{"formula": "SnSi7", "sg": "Cm", "case": "on the lattice of Si7Ge", "xc": "DFT (PBEsol)", "density of states within about 0.2 eV of the Fermi level [states/eV per atom]": 0.042}
{"formula": "A7 Sb", "xc": "DFT (PBE)", "remark": "doubtful: the k-mesh, or the interpolation on it, may be too coarse", "density of states within about 0.2 eV of the Fermi level [states/eV per atom]": 0.063, "Drude plasma energy (mean over directions) [eV]": 2.022, "Drude plasma energy (in the basal plane) [eV]": 2.046, "Drude plasma energy (along c) [eV]": 1.972, "resistivity times mean free path, ρλ (mean over directions) [10⁻¹⁶ Ω m²]": 98.86, "resistivity times mean free path, ρλ (in the basal plane) [10⁻¹⁶ Ω m²]": 100.2}